Simulation summary

Calculations on hexagonal InAg3AuNi (P-6m2, #187) (same cell size and shape as NiAuCu3In) with WC yield a DOS within ~0.2 eV of E_F of 0.332 states/eV per atom.

Calculations on tetragonal Ag4Ni5 (I4/mmm, #139) with LAK yield a DOS within ~0.2 eV of E_F of 0.855 states/eV per atom, a spin polarisation in the vicinity of the Fermi level of -66.44 % and a largest atomic spin magnetic moment of 0.730 μB.

Calculations on cubic GaPdRhTi (F-43m, #216) (same cell size and shape as MnRhPdGa) with r²SCAN yield a DOS within ~0.2 eV of E_F of 0.772 states/eV per atom, an average electron speed at the Fermi level of 2.976 10⁵ m/s, an elastic modulus C11 of 188.4 GPa, an elastic modulus C12 of 237.2 GPa and an elastic modulus C44 of 86.76 GPa.

With GGA-PBEsol, we obtain for trigonal Nb3TiB2Sn2 (P3m1, #156) (same cell size and shape as Nb3TiC2Sn2) a DOS within ~0.2 eV of E_F of 0.447 states/eV per atom, a polycrystalline shear modulus in the Voigt-Reuss-Hill approximation of 97.73 GPa, a modulus of elasticity (Hill average) of 249.4 GPa, an elastic modulus C11 of 277.3 GPa, an elastic modulus C12 of 119.6 GPa and an elastic modulus C13 of 143.6 GPa.